amorphous HfO2 with 6.7 OH per nm², reaction O-H* + Hf(NMe2)4 → O-Hf(NMe2)3* + HNMe2 (Hf(NMe2)4 = tetrakis(dimethylamido)hafnium) at a full inhibitor layer of hexamethyldisilazane (bound by SiMe3(NHSiMe3) + H* → SiC3H9* + SiC3H11N; 2.5 per nm²), less one molecule per cell,, 1.19 nm² cell, gas at 10 Pa; transition-state theory on optB88-vdW//r2SCAN+rVV10 (remark: not checked against measurements; from a constrained structure, not a true saddle; one patch of a glass that a learned potential made; the separated products may be too high; the top may be a constrained point on the way into the layer; with estimated vibrations); log10 of the net turnover frequency in s⁻¹ at 150 °C, neglecting competing reactions: 4.1; log10 of the net turnover frequency in s⁻¹ at 250 °C, neglecting competing reactions: 4.0; log10 of the net turnover frequency in s⁻¹ at 350 °C, neglecting competing reactions: 2.9